Simulation summary

LiCo7O8 (space group R-3m)
functional: DFT (PBE)
average volume per atom: 9.2 Å3/atom

MoWO6 (space group P4mm), -1.2% strain applied along the [110] axis
functional: DFT (PBEsol)
remark: doubtful: the cells may differ in a second way, such as a distortion that only some of them made, so their differences needn't come from the stated change
computed E_g^dir: 0.313 eV